Calculated properties

Within MS0, Ba3Hf3As2P4 (P-1) (remark: doubtful: it includes the strain energy of another functional's geometry) is found to have a ΔE_mix vs. R-3m BaHfAs2 and R-3m BaHfP2 of 2.138 meV per atom.